Computed values

## trigonal Mg₃Cl₅F (P31m)
r²SCAN+rVV10 results
formation energy from the elements: -2.5 eV per atom

## cubic CaO₂ (Pa-3)
an optimally tuned hybrid results
calculated VBM–CBM gap: 7.9 eV

## TlBiF4 (Pmn21)
r²SCAN results
net magnetization: 0.0 μB per atom

## CsTaTe3 (P63/mmc)
GGA-PBE results
ρ_calc: 6.07 g/cm3
energy relative to competing phases: -34 meV atom⁻¹
cohesive energy: 3.83 eV per atom
Fermi-level density of states: 0.39 per eV per atom